Calculated properties

Within r²SCAN, CdMg4O6Zn (No. 6) (under biaxial strain of -0.5% in the (001) plane) is found to have a longest distance from Mg to its first shell of neighbours of 2.181 Å and a strain normal to the (001) plane of 0.285 %.
ScY2Al2N5 (R3m) was studied in SevenNet-l3i5 (machine-learned potential) (remark: without LO-TO splitting), where its highest zone-center phonon frequency equals 743 cm⁻¹.
Within PET-OMat-S (machine-learned potential), AlTaW (No. 187) is found to have a formation energy of 0.2 eV per atom.
Within PBE, AgSn2 (No. 191) (at p = 6 GPa) is found to have a lattice constant a of 5.139 Å, a lattice constant c of 2.978 Å, a density of 8.415 g/cm³, a mean distance to the nearest neighbour of 2.971 Å, a shortest distance from Sn to its first shell of neighbours of 2.967 Å and a longest distance from Sn to its first shell of neighbours of 3.320 Å.
Ge4Ru3Si (No. 156) (under biaxial strain of -2.25% in the (0001) plane) was studied in PBEsol, where its density of states within about 0.2 eV of the Fermi level equals 0.706 states/eV per atom, its energy relative to the unstrained cell equals 8.493 meV/atom and its mean in-plane stress, positive in tension equals -3.320 GPa.
Ge3Ru4Si (No. 146) (under biaxial strain of -1.5% in the (0001) plane) was studied in HSE06@PBE (remark: doubtful: the k-points may have missed a band edge, or a crossing of bands), where its calculated smallest direct gap equals 0.437 eV.
Within PBEsol, CoO6Sr2Ti (No. 123) is found to have a net magnetic moment of 0.2 μB per atom.
Ga5Lu3Ni (No. 189) (uniaxially strained by +1% along [0001]) was studied in MACE-MPA-0 (machine-learned potential), where its volume equals 19 Å³ per atom.
Within PW91, AsBrCuGa (No. 24) (uniaxially strained by -2.25% along [100]) (remark: doubtful: the gap is so narrow that the bands may be crossed or inverted) is found to have a calculated band gap of 0.1 eV.
Within MACE-MPA-0 (machine-learned potential), In2GaAlO6 (P-6m2) (+2% biaxial strain in the (11-20) plane) is found to have a volume of 12 Å³ per atom.
Within r²SCAN, N2TaV (No. 187) (remark: doubtful: it includes the strain energy of another functional's geometry) is found to have a formation energy of -1.3 eV per atom.
H2O2Pb (No. 8) was studied in HSE06@PBE, where its calculated smallest direct gap equals 3.592 eV.